DFT results

Compound & System & Method & Remark & Result \\
\hline
4H-SiC(0001), with one OH on each top Si atom & band of the bend of OH bonded to Hf and Si (2 modes per cell) at the reacting site after the step O-H* + HfCl4 → O-HfCl3* + HCl, 1.0 nm² cell & GGA-PBEsol & not checked against measurements; an idealized termination; the product may have lower forms; rough, from few k-points & per-cell infrared absorption intensity summed over x and y in the surface plane 600 km/mol \\
amorphous Ga-Zn oxide (Ga:Zn = 2:1) & O atom (bonded to 3 Ga; 4.00 Å from the defect) at an O vacancy holding two H (charge 0; as two H on metals; the missing O was bonded to 2 Ga and 1 Zn; nearest metals Ga at 1.7 Å, Zn at 1.8 Å, Ga at 2.1 Å, Ga at 3.0 Å and Ga at 3.3 Å) & HSE06 on r2SCAN geometries & such values missed their lab check; a learned potential made the glass & ¹⁷O quadrupole coupling constant (C_Q) 5.25 MHz \\
the reaction Rh(hfac)(CO)2* → Rh(hfac)(CO)* + CO* on Rh(211) precovered with 5.6 CH3 per nm² & 1.78 nm² cell, hfac: hexafluoroacetylacetonate & RPBE//rev-vdW-DF2 & the reactant is unbound in this method, so this means little & energy barrier for the surface reaction from the adsorbed initial state 0.36 eV \\
reaction MoCp(CO)2(NO)* → MoCp(CO)2* + NO* on Mo(321) precovered with 6.6 CO per nm² & supercell area of 1.67 nm² & harmonic transition-state theory on RPBE//rev-vdW-DF2 & the saddle has no imaginary mode on a rigid slab; the layer rearranges into a higher form than its reference, and a lower one may exist; may be too fast, as any rise to the separated fragments isn't counted & log10 of the forward rate coefficient in s⁻¹ at 200 °C 7.0; log10 of the forward rate coefficient in s⁻¹ at 300 °C 8.0; log10 of the forward rate coefficient in s⁻¹ at 400 °C 8.8; log10 γ (reaction probability per gas-phase collision with the surface, no blocking by the layer, 300 °C) -0.6 \\
InAs(110) (clean surface) & Cl atom (bonded to In of the surface) of the adsorbed product of the step MoO2Cl2 → MoO2Cl* + Cl*, surface coverage 0.64 nm⁻² & r2SCAN+rVV10 & the product may have lower forms & Cl(adsorbate)-In(surface) bond distance 2.38 angstrom; height h above the top non-H atom of the adsorbate-free slab 1.6 angstrom \\
α-cristobalite SiO2(101) with 4.9 single silanols per nm² & reaction O-SiH(NMe2)2* + MeOH → O-SiH(NMe2)(OMe)* + HNMe2 (co-reactant's ligand exchange; following O-H* + SiH(NMe2)3 → O-SiH(NMe2)2* + HNMe2; the grafted Si is bonded to one O of the surface), 1.63 nm² cell & r2SCAN+rVV10 & - & Δμz per cell (z outward, surface after the step minus surface before, any gaseous product removed) -0.04 e Å \\
monoclinic HfO₂ & pair made of sulfur replacing oxygen and an oxygen-site vacancy, O sites: CN = 3 to Hf, d_avg = 2.08 Å, and CN = 3 to Hf, d_avg = 2.08 Å, M = 1 μB (q = +3), 0 μB (q = +2), metastable at q = +2 & HISS & it has rearranged away from the named sites; one charge is never the lowest (negative U); from an extrapolated curve; such barriers missed their lab check, and real ones can be far lower & classical electron-capture energy barrier from the crossing of the configuration-coordinate curves, initial charge +3 1.90 eV \\
Co(0001) (clean surface) & ordered monolayer of the alkyne C8H6 (R-C≡CH → RCC* + ½ H2, R = phenyl), molecular coverage 4.76 nm⁻², 2 per periodic cell & rev-vdW-DF2 & not checked against measurements & energy of reaction per attached molecule starting from the unfunctionalised substrate and the gas (negative if downhill) -2.38 eV; grafting energy per unit area from the vapour onto the ungrafted surface (negative = favourable) -11.3 eV/nm²; WF of the uncoated surface 5.23 eV \\